DFT results

Crystal  System  Functional  β angle [degrees]  Volume/cation [Å^3]
Hf$_{0.5}$Zr$_{0.5}$O$_{2}$ in the monoclinic P21/c phase, Y substituting on 3.12% of cation sites and F on 1.56% of anion sites  no applied stress, one SQS realization with cell contents Zr$_{16}$Hf$_{15}$YO$_{63}$F  r2SCAN+rVV10  99.1  34.86